Computed values

WMoSiGe3 (space group Cm) by r2SCAN -> volume 15 Å³ per atom
MoN<sub>3</sub>Ti<sub>2</sub>Zr<sub>6</sub> (space group #12) by r2SCAN -> calculated density 6.408 g/cm^3, average nearest-neighbor distance 2.127 Å, cell parameter a 5.235 Å, b 10.08 Å, unit-cell parameter c 7.751 Å, lattice angle β of the conventional cell 98.22 °
rhombohedral barium titanate, +0.8% biaxial strain in the (11-20) plane by PBEsol -> E<sub>strain</sub> 1.342 meV per atom, average in-plane stress (tensile positive) 2.062 GPa
AgAl<sub>3</sub>Ti<sub>2</sub> (space group #65) by HISS (remark: without LO-TO splitting) -> top zone-centre optical mode 350 cm⁻¹
Pb<sub>3</sub>Si<sub>5</sub> (space group #121), on the lattice of Sn3Si5 by GW (G₀W₀@r2SCAN) -> theoretical energy band gap 0.5 eV
Rh<sub>2</sub>TaTi<sub>5</sub> (space group #115) by r2SCAN -> volume 16 Å³ per atom
GeSe<sub>6</sub>SiZn<sub>2</sub> (space group #146), -0.75% uniaxial strain along [0001] by HSE06+D3(BJ) -> theoretical lowest direct bandgap 1.139 eV, E<sub>strain</sub> 0.154 meV per atom, uniaxial stress σ (positive in tension) -0.354 GPa
LiRbTe (space group #129) by LDA (remark: doubtful: it includes the strain energy of another functional's geometry) -> ΔE<sub>f</sub> -1.2 eV per atom
Bi<sub>2</sub>ClISe<sub>2</sub> (space group #8) by rVV10 -> bulk modulus K 22 GPa
silver metagermanate (space group #19) by optPBE-vdW -> volume 15 Å³ per atom
CuInMgS<sub>3</sub> (space group #8) by r2SCAN (remark: doubtful) -> hole effective mass (harmonic mean over directions) 0.569 m_0
HfPdCuSi2 (space group I-4m2) by HSE06 -> theoretical energy band gap 0.0 eV